Task: estimate the HSE result for ordered Cd₀.₅Zn₀.₅Sn₀.₂₅Ge₀.₇₅O₃ [R3, #146] (remark: doubtful: it includes the strain energy of another functional's geometry).
Answer: ΔE_mix vs. R3 CdZnSn₂O₆ and R3 CdZnGe₂O₆ 12.48 meV atom⁻¹

Task: estimate the AM05 result for ordered Cd₀.₅Zn₀.₅Sn₀.₅Ge₀.₅O₃ [R3, #146] (remark: doubtful: it includes the strain energy of another functional's geometry).
Answer: ΔE_mix vs. R3 CdZnSn₂O₆ and R3 CdZnGe₂O₆ 5.399 meV atom⁻¹